compound	symmetry	case	method	result
PtNiGeSi	Pm, No. 6	(001) plane strained biaxially by -2.4%	AM05	D(E) averaged from about 0.2 eV below to about 0.2 eV above EF 0.381 states/eV per atom
BaSrHf2O6	P4/mmm, No. 123	(001) plane strained biaxially by -1.5%	HSE06@PBE	computed band-gap energy 5.44 eV